First-principles data

GGA-PBEsol predicts that a substitutional Sn impurity at the Ga site (SnGa) (site 1 of 3) in GaBN$_2$ (P3m1) (substituted fraction x = 1/12) has an energy of substitution of 4.49 eV. GGA-PBEsol predicts that a substitutional Lu impurity at the Ce site (LuCe) in Mo$_2$CeCSi$_2$ (Cmmm) (ε$_{biaxial}$ = +1%, strain plane (110) in the ordered-cell basis, doping level 1/4) (remark: doubtful) has an energy of substitution of 0.58 eV. GGA-PBE predicts that N substituting for O in CaSeO4 (I41/a) (1 in 16) (remark: doubtful: it includes the strain energy of another functional's geometry) has an energy of substitution of 4.21 eV. PET-OMat-S (machine-learned potential) gives a substitutional Se impurity at the N site (SeN) (next to 1 Si) in ZrGe$_3$Si$_2$N$_8$ (R$\bar{3}$m) (substituted fraction x = 1/16) an energy of substitution of 2.99 eV. GGA-PBE gives a substitutional Ge impurity at the Si site (GeSi) in Ag$_2$SiTeO$_6$ (R3) (substituted fraction x = 1/4) (remark: doubtful: it includes the strain energy of another functional's geometry) an energy of substitution of 2.99 eV. PET-OMat-S (machine-learned potential) predicts that a substitutional La impurity at the Cd site (LaCd) in L12 Pt$_3$Cd (substituted fraction x = 1/8) has an energy of substitution of -2.21 eV. GGA-PBEsol predicts that a substitutional Bi impurity at the Nb site (BiNb) in WC-type NbN (substituted fraction x = 1/18) (remark: doubtful: it includes the strain energy of another functional's geometry) has an energy of substitution of 6.21 eV. MACE-MPA-0 (machine-learned potential) predicts that a substitutional O impurity at the N site (ON) (site 2 of 2) in hafnium titanium nitride Hf$_2$TiN$_3$ (C2/m) (substituted fraction x = 1/15) has an energy of substitution of -1.40 eV. PET-OMat-S+D3(BJ) (machine-learned potential) gives Cl substituting for S (next to 3 Mo) in W3MoS2Se6 (P3m1) (1 in 6) an energy of substitution of 0.49 eV. GGA-PBEsol gives a substitutional In impurity at the Si site (InSi) (site 3 of 3) in ordered Ge$_{0.7}$Si$_{0.3}$ (Cm) (substituted fraction x = 1/9) (remark: doubtful) an energy of substitution of 0.52 eV. GGA-PBEsol gives a substitutional Zn impurity at the Ag site (ZnAg) in lithium silver phosphide Li$_2$AgP (P6$_3$/mmc) (substituted fraction x = 1/6) an energy of substitution of 0.25 eV. GGA-PBEsol predicts that a substitutional P impurity at the C site (P$_{\mathrm{C}}$) (site 3 of 4) in VSi$_3$C$_4$ (P3m1) (substituted fraction x = 1/16) has an energy of substitution of 1.52 eV. GGA-PBEsol predicts that a substitutional Ni impurity at the Ru site (NiRu) (site 2 of 2) in intermetallic NbRu$_3$ (P4/mmm) ((001)-oriented, in-plane biaxial strain of -1.6%, 1 of 24 sites doped) has an energy of substitution of -0.35 eV. GGA-PBE predicts that a substitutional Sb impurity at the Sn site (SbSn) (next to 2 Si and 2 Sn) in ordered Si$_{0.5}$Ge$_{0.125}$Sn$_{0.375}$ (P2) (substituted fraction x = 1/12) has an energy of substitution of 0.34 eV. rev-vdW-DF2 gives a substitutional Sb impurity at the W site (SbW) in ordered W$_{0.5}$Mo$_{0.5}$Te$_2$ (P$\bar{6}$m2) (substituted fraction x = 1/4) an energy of substitution of 2.27 eV. r²SCAN+rVV10 gives Sb substituting for Zn (site 1 of 3) in Mg3Zn3S5Se (P3m1) (1 in 12) (remark: doubtful: it includes the strain energy of another functional's geometry) an energy of substitution of 3.79 eV.